DFT results

rev-vdW-DF2 gives SiH3CH3 adsorbed on Ru/Si-terminated CsCl-type RuSi(110) precovered with 12.3 F per nm² (0.97 nm² cell) (remark: the surface itself rearranges; the layer rearranges into a lower form than its reference; an adsorbed state may be short-lived; it may split as it lands; the layer has a lower arrangement that the search missed; may include a further rebuilding of the surface) a nearest surface Ru distance from adsorbate Si of 2.49 Å, a nearest surface Ru distance from adsorbate H of 1.70 Å, a max. C-H bond length (adsorbate) of 1.10 Å, a d_C–Si of the adsorbed species of 1.87 Å and a max. Si-H bond length (adsorbate) of 1.71 Å.